{"compound": "O vacancy at the 180° domain wall on (010) in polar orthorhombic (Pca2₁) HfO2", "system": "tetragonal motif maintained across the boundary, polar layers not offset, defect with charge +1 at (0.25, 0.25, 0.25) in the paraelectric parent cell, O site in 4-fold coordination, 53 Å² of boundary per defect, boundary motion via O ions shifting inside their own cation tetrahedra", "method": "r2SCAN on r2SCAN+rVV10 geometries", "remark": "not checked against measurements; uncorrected for its images' field, which can attract the wall", "energy barrier for the domain wall to step through the defect in the easier direction [eV]": 0.053, "activation energy of the single wall step that crosses the defect, taken in the harder direction [eV]": 0.419, "highest overall energy barrier for domain-wall motion past the defect in the easier direction [eV]": 0.750, "overall migration barrier of the domain wall past the defect in the harder direction [eV]": 0.752}
{"compound": "cadmium telluride (CdTe)", "system": "interstitial hydrogen complexed with a cadmium-site vacancy, charge -1, atom: Te with 3 Cd at 2.78 to 2.79 Å, 2.6 Å from the defect", "method": "DFT-r2SCAN", "ground-state Bader charge of Te [e]": -0.54, "shift in the QTAIM atomic charge of Te from its value in the defect-free crystal [e]": 0.06}